- 4H-SiC (P63mc, hexagonal), Re_C, substitutional site 2a, coordination number 4 with Si ligands, mean bond length at the site 1.89 Å: DD-RSH-CAM distance between Re and its nearest neighbor C in the +3 charge state 2.22 angstrom, rhenium displacement from the lattice site in the +3 charge state 0.98 angstrom, distance between Re and its nearest neighbor Si in the +2 charge state 2.22 angstrom, rhenium displacement from the lattice site in the +2 charge state 0.96 angstrom, distance between Re and its nearest neighbor Si in the +1 charge state 2.21 angstrom, rhenium displacement from the lattice site in the +1 charge state 0.96 angstrom